DFT results

An O atom (of a hydroxyl; neighbours Ga at 1.90 Å (which has 4 O), Ga at 2.06 Å (5 O); H at 1.002 Å; 1.0 Å from the defect) at an O vacancy holding two H (charge +2; as one H on metal and a hydroxyl; the missing O was bonded to 1 Ga and 2 Zn; nearest metals Ga at 2.1 Å, Zn at 2.2 Å, Zn at 2.5 Å, Zn at 3.3 Å and Ga at 3.9 Å) in low-density a-InGaZnO4 model with ρ = 5.53 g·cm⁻³ was studied in HSE06 ΔSCF on r2SCAN geometries (remark: a learned potential made the glass; without the cell's charged background, about 0.2 eV higher per unit of positive charge), where its XPS chemical shift ΔEb of the O 1s level relative to its mean in the defect-free film equals 1.85 eV.

An ordered monolayer of the phosphonic acid C11H25O4P (R-PO(OH)2 → RPO3H* + ½ H2, R = 11-hydroxyundecyl) on bare Co(0001) (4.76 molecules per nm², 1 per cell) was studied in optB88-vdW on rev-vdW-DF2 geometries (remark: not checked against measurements; uncertain by about 0.2 μB), where its m_spin(coated FM slab) − m_spin(uncoated FM slab) equals 0.0 μB per molecule.

Within DFT-r2SCAN, 1/6[11-2](111) slip in AlP [F-43m, No. 216] (in the glide set) (remark: not checked against measurements) is found to have an unstable stacking fault energy γ_usf with relaxation only normal to the slip plane of 1472 mJ/m², a fraction of the full slip at which the generalized stacking fault energy peaks, relaxed only along the normal of 0.5, an ideal shear strength (atoms relaxed only normal to the slip plane) of 21.42 GPa and a GSFE at full slip (normal relaxation only) of 22.2 mJ/m².

Within HSE06 (partly with r2SCAN force constants) + T-matrix and Boltzmann transport, a Co dopant on an Al site (Co_Al) in AlAs (charge -1, 3 unpaired electrons, no free-carrier scattering, 1e20 defects/cm³, 300 K, relaxation-time approximation) (remark: the same calculation in r2SCAN missed its lab check on dopants that give free carriers; the defect's scattering is probably a little low; leaves out scattering by the defect's spin or reorientation) is found to have a phonon frequency f_50 at 50% of the accumulated κph of 2.0 THz and a cutoff phonon mean free path for 50% accumulation of κ_lat of 290 nm.

Within r2SCAN + T-matrix and Boltzmann transport, a vacancy on C's site in 4H-SiC [P63mc] (4H polytype, quasi-cubic (k) C site, charge +2, no free-carrier scattering, averaged over directions) (remark: this method missed its lab check on dopants that give free carriers; the defect's scattering is probably a little low; a lower structure may have been missed; this charge state may not be the stable one) is found to have a critical defect density nc for a 10% loss of lattice thermal conductivity (LTC) at room temperature of 3.3e+18 per cm³ and a critical defect density nc for a 50% loss of lattice thermal conductivity (LTC) at room temperature of 6.6e+19 per cm³.

Within PBEsol on r2SCAN geometries, In substituting for Ag at the unstable stacking fault for 1/6[11-2] slip on (111) in Ag [Fm-3m, No. 225] (remark: not checked against measurements) is found to have a segregation energy at the site closest to the fault plane (negative = bound) of -0.043 eV.

Within r2SCAN+rVV10, atomic H adsorbed on fluorinated bixbyite Y2O3(111), with 9.3 F per nm² (coverage 0.52 per nm²) (remark: a self-trapped state could be lower; the gap nearly closes, so it's sensitive to the cell and method; one of several forms of this termination) is found to have a min. d(H–O), adsorbate H to surface O of 0.96 Å.

Within r2SCAN + T-matrix and Boltzmann transport, a P dopant on a Ga site (P_Ga) in monoclinic Ga2O3 (tetrahedral Ga site, charge +2, no free-carrier scattering, 1e20 defects/cm³) (remark: this method missed its lab check on dopants that give free carriers) is found to have an avg. phonon-defect scattering rate (ΔM only, f = 1.5 THz) of 0.12 ns⁻¹, an avg. phonon-defect scattering rate (ΔM only, f = 2 THz) of 0.43 ns⁻¹, an avg. phonon-defect scattering rate (ΔM only, f = 3 THz) of 2.1 ns⁻¹, an avg. phonon-defect scattering rate (ΔM only, f = 4 THz) of 11 ns⁻¹ and an avg. phonon-defect scattering rate (ΔM only, f = 6 THz) of 28 ns⁻¹.

Within r2SCAN+rVV10, tetragonal (P42/nmc) Hf0.5Zr0.5O2:Ta,N with Ta at a cation-site fraction of 3.12% and N at an anion-site fraction of 1.56% (stress-free, one quasi-random Zr16Hf15TaO63N cell) is found to have a CN_eff(Ta) of 4.6, an average bond length lav of Ta of 1.958 Å, a CN_eff(Hf) of 6.6, an average bond length lav of Hf of 2.137 Å, a CN_eff(Zr) of 6.7 and an average bond length lav of Zr of 2.156 Å.

Tetrakis(ethylmethylamido)hafnium adsorbed on a full inhibitor layer of acetylacetone (enol) (bound by Hacac + OH* → C5H7O2* + H2O; 3.3 per nm²) on amorphous HfO2 with 6.7 OH per 100 Å² of surface (1.19 nm² cell) was studied in r2SCAN+rVV10 (remark: not checked against measurements; crowded by its periodic images; one patch of a glass that a learned potential made), where its adsorption energy for molecular (undissociated) adsorption, negative if favorable equals -0.76 eV.

Within scalar-relativistic r2SCAN, an isolated neutral C–Tc atom pair (lowest electronic state found, classical scattering by the repulsive part of the potential, C striking Tc at rest, by laboratory energy) (remark: not checked against measurements) is found to have a nuclear stopping cross section at 112 eV of 51.3 eV Å², a nuclear stopping cross section at 337 eV of 93.9 eV Å², a nuclear stopping cross section at 1123 eV of 149 eV Å² and a nuclear stopping cross section at 3368 eV of 196 eV Å².

A C atom (in C4H12N2Si; bonded to 3 H and N; C-N 1.48 Å; one of 2 alike) of reacted SiH2(NMe2)2 (split into C4H12N2Si (on O and Ru) and 2 × H (on Ru)) on (2×2)-O_hcp/Ru(0001) at θ_O = 0.25 (coverage 0.99 per nm²) was studied in r2SCAN on r2SCAN+rVV10 geometries (remark: other products may be lower), where its ground-state Bader charge of C equals 0.29 e, its C Bader charge (core-hole state, incl. hole charge) equals -0.79 e and its gain in QTAIM electron population of the adsorbate due to the core hole (exaggerates the charge transfer) equals 0.46.

Within DFT-PBEsol, the band of the bend of GeH bonded to Ge and Si (the higher in wavenumber of 2 such; one mode per cell) at the reacting site after the step GeH3* → GeH* + H2(g) (at the two atoms of one dimer (Ge-GeH3 and Ge-H)) on (001) face of silicon (2×1 structure, rest of the surface covered with H) (2.4 nm² cell) (remark: the product may have lower forms) is found to have a harmonic vibrational wavenumber ν̃ of 606 cm-1.

Within ωB97M-V//ωB97X-D3(BJ), gaseous AlMe(NH3) (name: ammine(methyl)aluminium) (remark: not checked against measurements) is found to have a vertical IE of 6.57 eV and an ionization energy (adiabatic) of 6.32 eV.

A Zn atom (neighbours O at 2.02, 2.07, 2.12, 2.12 and 2.15 Å; nearest metal Zn at 3.02 Å; 4.41 Å from the defect) at interstitial H (charge 0; as H on metal; nearest metals Zn at 1.6 Å, Ga at 2.5 Å, Zn at 2.8 Å, Ga at 3.0 Å and In at 3.2 Å) in amorphous In-Ga-Zn oxide (In:Ga:Zn = 1:3:2) was studied in DFT-r2SCAN (remark: a learned potential made the glass; the structure isn't a minimum in HSE06; the isotropic part lacks core polarization; this form is never the stable one in HSE06), where its ⁶⁷Zn isotropic hyperfine parameter A_iso equals -5.0 MHz, its smallest-magnitude principal value of the ⁶⁷Zn hyperfine tensor equals -4.3 MHz, its principal value of A(⁶⁷Zn) with the second-largest magnitude equals -4.9 MHz and its largest-magnitude principal value of the ⁶⁷Zn hyperfine tensor equals -5.7 MHz.

isolated Ta atom on a suspended pristine 1H-MoSe2 monolayer (where it lands, in a periodic sheet of 81 atoms) was studied in r2SCAN+rVV10, where its highest occupied eigenvalue aligned to the electrostatic vacuum potential on the atom's side equals -4.55 eV and its energy of the lowest unoccupied state referenced to the atom-side vacuum level equals -3.94 eV.

The reaction N-H* + HfCp(NMe2)3 → N-Hf(C5H5)(NMe2)2* + HNMe2 (HfCp(NMe2)3 = (cyclopentadienyl)tris(dimethylamido)hafnium) at a full inhibitor layer of butyltrihydroxysilane (bound by Si(nBu)(OH)3 + NH2* → SiC4H11O3* + NH3; 3.4 per nm²), less one molecule per cell, on a-Si3N4 surface bearing 4.3 NH2 groups and 4.3 NH groups per nm² (1.16 nm² cell) was studied in HSE06-D3(BJ)//r2SCAN+rVV10 (remark: not checked against measurements; its edge-sharing tetrahedra may be unusually reactive; one patch of a glass that a learned potential made; the reference layer relaxed to a lower form; the slab has a lower form), where its E(adsorbed products) − E(separated reactants) equals 1.12 eV and its ΔE, separated reactants → separated products equals 0.68 eV.

the gas-phase dissociation GeF(dmamp) → GeF + dmamp (dmamp: 1-dimethylamino-2-methyl-2-propoxo) was studied in PBE0-D3(BJ)//ωB97X-D3(BJ) (remark: not checked against measurements), where its BDE at 0 K equals 4.51 eV.

Within r2SCAN-D4//PBE0-D3(BJ), the gas-phase reaction BCl2(OEt) → BHCl2 + MeCHO (remark: not checked against measurements) is found to have an enthalpy of reaction at 298 K of 203.0 kJ/mol.

Within LAK on r2SCAN geometries, an O atom (bonded to 2 In and 2 Zn; 3.50 Å from the defect) at an O vacancy (charge +2; the missing O was bonded to 2 In and 1 Zn; nearest metals Zn at 2.0 Å, In at 2.4 Å, In at 2.6 Å, In at 3.1 Å and Zn at 3.1 Å) in amorphous multicomponent oxide with In, Ga and Zn cations in a mole ratio of 4:2:3 (remark: such values missed their lab check; a learned potential made the glass) is found to have an oxygen-17 quadrupolar coupling C_Q of 2.13 MHz.

The reaction Al* + 3 F* + Hacac(g) → Al vacancy + AlF2(acac)(g) + HF(g) at a top Al atom (originally bonded to 5 F) on α-AlF3(01-12) (CN = 5 site) (1.92 nm² cell) was studied in RPBE//r2SCAN+rVV10 (remark: r2SCAN+rVV10 missed its lab check on which materials etch), where its net reaction energy per atom removed equals 2.35 eV.

Within rev-vdW-DF2, NbCl5 on clean NiAl(110) (coverage 1.08 per nm², intact) is found to have a min. d(Nb–Ni), adsorbate Nb to surface Ni of 2.45 Å.

the reaction N2H4* + Br* → NH2NH* + HBr* on the Mo(110) surface was studied in harmonic transition-state theory on RPBE//rev-vdW-DF2 (remark: only an estimate, as no saddle converged), where its log10(kf/s⁻¹) at 200 °C, per site at unit coverages equals -4.4, its log10(kf/s⁻¹) at 300 °C, per site at unit coverages equals -1.3, its log10(kf/s⁻¹) at 400 °C, per site at unit coverages equals 0.9 and its log10(k_rev/s⁻¹) at 300 °C, per site at unit coverages equals 9.1.

Within DFT-r2SCAN, an O vacancy near the interface of Hf0.5Zr0.5O2/SiO2 on Si(001) (0.1 Å into the amorphous Hf0.5Zr0.5O2 from interface 3, the second interface of SiO2 with Hf0.5Zr0.5O2, at a site bonded to 1 Si + 1 Zr, Fermi level at the VBM of Si, against O2 molecules) (remark: one site in one model; a lower structure may be missing; not checked against measurements) is found to have an E^f (q = +2) of 6.91 eV.